Simulation summary

Compound & Case & Functional & Surface energy [J/m²] & measured \\
\hline
zinc telluride (ZnTe) & (110) facet, film thickness 12.8 Å & PET-OMat-S (machine-learned potential) & 0.23 & surface energy 0.56 J/m² ((110) face, fracture energy, fracture experiments) \\